DFT results

According to a dielectric-dependent hybrid+SOC, the Ba0.5Sr0.5Hf0.5Sn0.5O3–PbZrxHf1−xO3 (x = 0.5) heterointerface, pseudomorphic on LaInO3(001) has a valence band offset ΔEv (positive if lower in PbZr0.5Hf0.5O3) of -1.28 eV, a calculated energy gap of Ba0.5Sr0.5Hf0.5Sn0.5O3 of 6.54 eV and a calculated energy gap of PbZr0.5Hf0.5O3 of 3.45 eV.

At the r2SCAN+rVV10 level, TiNBr on WS2 shows a binding energy per unit area of 13.8 meV/Å^2, an interlayer spacing of 3.42 angstrom and an interface dipole of -0.0364 eV.